formula & system & method & remark & energy of the parent bulk crystal relative to the bulk monoclinic (P21/c) phase [meV per cation] \\
\hline
Pca2_1 ZrO$_2$ (001) slab in vacuum (6 cation layers) & polar direction [001], HCl taken up on top and bottom (1 each per 27 Å² cell), faces identified by the polarization of the freshly cut slab & PBEsol on r2SCAN+rVV10 geometries & not checked against measurements & 52.3 \\
Pca2_1 Hf$_{0.5}$Zr$_{0.5}$O$_2$ (001) slab in vacuum (6 cation layers) & polar c axis, alternating Hf and Zr planes, 2 H$_2$O adsorbed on each surface per 26 Å² cell, surfaces labeled by the as-cut polarization & LDA on r2SCAN+rVV10 geometries & not checked against measurements & 43.9 \\
freestanding (100)-oriented tetragonal HfO$_2$ (P42/nmc) thin film with a thickness of 4 cation layers & hkl relative to a 3.6 Å × 3.6 Å × 5.2 Å cell, unpassivated & PBEsol on r2SCAN+rVV10 geometries & not checked against measurements & 134.8 \\